DFT results

Formula  Symmetry  Case  Theory  Remark  Result
zincblende GaAs  -  Sn-vacancy pair (Sn(Ga)–V(As)), total magnetization (μB): 1 for q = +1, 0 for q = 0, metastable minimum for q = +1  DFT-r2SCAN  one charge is never the lowest (negative U); from an extrapolated curve; such values missed their lab check  ΔE_rel at q = +1, initial geometry q = 0 0.37 eV
monoclinic HfO2  P21/c, No. 14  Sc-Cu pair (Sc(Hf)–Cu(i)), total spin moment of 1 μB in the -1 charge state and 0 μB in the -2 charge state  DFT-HSE06  one charge is never the lowest (negative U); such values missed their lab check  ΔE_rel at q = -1, initial geometry q = -2 0.99 eV; electron–phonon coupling strength (Huang–Rhys factor) in charge state -1, from the geometry of charge state -2 27; ħΩ (charge -1, -1/-2 configuration coordinate) 30 meV; ΔE_rel at q = -2, initial geometry q = -1 0.93 eV; electron–phonon coupling strength (Huang–Rhys factor) in charge state -2, from the geometry of charge state -1 24; ħΩ (charge -2, -1/-2 configuration coordinate) 31 meV
C  Fd-3m, No. 227  As-H pair (As(C)–H(i)), total magnetization (μB): 1 for q = +1, 0 for q = 0, metastable minimum for q = 0  HISS  the pair isn't bound at some charges; such values missed their lab check  ΔE_rel at q = +1, initial geometry q = 0 0.27 eV; electron–phonon coupling strength (Huang–Rhys factor) in charge state +1, from the geometry of charge state 0 2.6; ħΩ (charge +1, +1/0 configuration coordinate) 106 meV; ΔE_rel at q = 0, initial geometry q = +1 0.31 eV; electron–phonon coupling strength (Huang–Rhys factor) in charge state 0, from the geometry of charge state +1 3.3; ħΩ (charge 0, +1/0 configuration coordinate) 96 meV
CaF2  Fm-3m, No. 225  Y at the Ca position, total spin moment of 0 μB in the +1 charge state and 1 μB in the 0 charge state  DFT-HSE06  one charge is never the lowest (negative U); such values missed their lab check  ΔE_rel at q = +1, initial geometry q = 0 1.78 eV; electron–phonon coupling strength (Huang–Rhys factor) in charge state +1, from the geometry of charge state 0 41; ħΩ (charge +1, +1/0 configuration coordinate) 39 meV; ħΩ (charge 0, +1/0 configuration coordinate) 37 meV; full width at half maximum of the emission band at 0 K for hole capture at charge 0 0.68 eV
HfZrO4  Pc, No. 7  Ag at the Hf position, total spin moment of 1 μB in the 0 charge state and 0 μB in the -1 charge state  DFT-HSE06  such values missed their lab check  ΔE_rel at q = 0, initial geometry q = -1 0.94 eV; electron–phonon coupling strength (Huang–Rhys factor) in charge state 0, from the geometry of charge state -1 22; ħΩ (charge 0, 0/-1 configuration coordinate) 34 meV; ΔE_rel at q = -1, initial geometry q = 0 1.36 eV; electron–phonon coupling strength (Huang–Rhys factor) in charge state -1, from the geometry of charge state 0 31; ħΩ (charge -1, 0/-1 configuration coordinate) 39 meV
beta-Si3N4  P63/m, No. 176  C-Ge pair (C(Si)–Ge(Si)), total magnetization (μB): 0 for q = -2, 1 for q = -3, metastable minimum for q = -2  DFT-r2SCAN  one charge is never the lowest (negative U); from an extrapolated curve; such values missed their lab check  ΔE_rel at q = -3, initial geometry q = -2 2.72 eV
wurtzite GaN  -  P-H pair (P(N)–H(i)), total magnetization (μB): 1 for q = 0, 0 for q = -1, metastable minimum for q = -1  DD-r2SCAN  one charge is never the lowest (negative U); such values missed their lab check  ΔE_rel at q = 0, initial geometry q = -1 1.06 eV; electron–phonon coupling strength (Huang–Rhys factor) in charge state 0, from the geometry of charge state -1 24; ħΩ (charge 0, 0/-1 configuration coordinate) 41 meV; ΔE_rel at q = -1, initial geometry q = 0 1.41 eV; electron–phonon coupling strength (Huang–Rhys factor) in charge state -1, from the geometry of charge state 0 26; ħΩ (charge -1, 0/-1 configuration coordinate) 53 meV
rutile (TiO2)  -  Ni at the Ti position, total spin moment of 0 μB in the 0 charge state and 1 μB in the -1 charge state  DFT-HSE06  the same atoms are lower as another defect; the spin is unsure; a lower electronic state was found; depends on the cell's size; such values missed their lab check  ΔE_rel at q = 0, initial geometry q = -1 1.03 eV; electron–phonon coupling strength (Huang–Rhys factor) in charge state 0, from the geometry of charge state -1 30; ħΩ (charge 0, 0/-1 configuration coordinate) 28 meV; ΔE_rel at q = -1, initial geometry q = 0 1.08 eV; electron–phonon coupling strength (Huang–Rhys factor) in charge state -1, from the geometry of charge state 0 30; ħΩ (charge -1, 0/-1 configuration coordinate) 30 meV
monoclinic ZrO2  P21/c  Pb on Zr's site, net spin 1 μB at charge +1 and 0 μB at charge 0  HISS  from an extrapolated curve; such values missed their lab check  ΔE_rel at q = +1, initial geometry q = 0 1.30 eV; electron–phonon coupling strength (Huang–Rhys factor) in charge state +1, from the geometry of charge state 0 34
argutite (GeO2)  -  N at the O position, total spin moment of 0 μB in the +3 charge state and 1 μB in the +2 charge state  DD-r2SCAN  it has rearranged away from the named sites; one charge is never the lowest (negative U); the same atoms are lower as another defect; a lower electronic state was found; from an extrapolated curve; such values missed their lab check  ΔE_rel at q = +2, initial geometry q = +3 5.35 eV
InGaZnO4  P2/m, No. 10  N-Sn pair (N(O)–Sn(In)), ordered cation arrangement, In site coordinated by 6 O (mean bond 2.19 Å), O site coordinated by 1 Ga + 3 In (mean bond 2.15 Å), magnetization 1 μB in the +3 charge state and 2 μB in the +2 charge state, metastable geometry in the +2 charge state  DD-r2SCAN  it has rearranged away from the named sites; one charge is never the lowest (negative U); the pair isn't bound at some charges; such values missed their lab check  ΔE_rel at q = +3, initial geometry q = +2 1.47 eV
rhombohedral LaAlO3  -  Co at the Al position, total spin moment of 1 μB in the +1 charge state and 0 μB in the 0 charge state  DFT-r2SCAN  such values missed their lab check  ΔE_rel at q = +1, initial geometry q = 0 0.69 eV; electron–phonon coupling strength (Huang–Rhys factor) in charge state +1, from the geometry of charge state 0 13; ħΩ (charge +1, +1/0 configuration coordinate) 40 meV; ΔE_rel at q = 0, initial geometry q = +1 0.72 eV; electron–phonon coupling strength (Huang–Rhys factor) in charge state 0, from the geometry of charge state +1 14; ħΩ (charge 0, +1/0 configuration coordinate) 41 meV